First-principles data

monoclinic Hf2PbSi3N8 (space group Pm) by SevenNet-l3i5 (machine-learned potential) (remark: doubtful: the cell and its end members may not have kept one structure) => excess enthalpy over a mechanical mixture of P-6 Pb3Si3N8 and P-6 Hf3Si3N8 2.015 meV per atom